We ran SevenNet-l3i5 (machine-learned potential) on LiZnP (space group F-43m) (-3% biaxial strain in the (111) plane, other dimensions held) and found that its ΔE vs. the undeformed cell is 15.75 meV per atom and its mean in-plane stress σ_∥ (positive = tensile) is -5.675 GPa. We ran HISS on FrTl2TaO4 (space group #121) and found that its effective mass of electrons is 0.42 m0. We ran PET-MAD-S 1.6 (machine-learned potential) on Lu2GeMoO8 (space group #82) and found that its VRH shear modulus G is 39.28 GPa, its E_VRH is 108.6 GPa, its elastic constant C11 is 271.8 GPa, its elastic constant C12 is 137.9 GPa, its elastic constant C13 is 87.40 GPa and its elastic constant C33 is 232.0 GPa. When Mo3W (space group #223) is calculated with WC, the electronic density of states near the Fermi level (within about 0.4 eV) is 0.636 states/eV per atom. When Pt9MgAl2 (space group P-3m1) (on the lattice of Pt9Al2Ga) is calculated with SCAN+rVV10, the electronic density of states near the Fermi level (within about 0.4 eV) is 0.528 states/eV per atom. When La2NiGa (space group #38) is calculated with HSE, the theoretical E_g is 0.0 eV. We ran TPSS on W3Al5 (space group Pmmm) and found that its theoretical E_g is 0.0 eV. When Cs2Rb2OIBr (space group #107) is calculated with HSE, the average volume per atom is 42 Å^3/atom. We ran MACE-MPA-0 (machine-learned potential) on L12 TiNi3 (space group Pm-3m) and found that its longitudinal wave speed c_L in a polycrystal is 6.464 km/s, its transverse sound velocity v_t of the polycrystalline aggregate is 3.498 km/s and its θ_D from elastic constants is 511.1 K. We ran HSE on Hg3Mg2Zn2Se7 (space group #1) and found that its formation energy per atom is -0.8 eV atom⁻¹. When diamond cubic Sn (+1.5% biaxial strain in the (001) plane) is calculated with r²SCAN, the electronic density of states near the Fermi level (within about 0.2 eV) is 0.038 states/eV per atom, the ΔE vs. the undeformed cell is 3.308 meV per atom and the mean in-plane stress σ_∥ (positive = tensile) is 0.972 GPa. We ran HSE on scheelite-type BaWO4 (space group #88) and found that its formation energy per atom is -2.7 eV atom⁻¹. In the lab, it shows a formation enthalpy of -407.7 kcal/mol, or -2.947 eV/atom (298 K).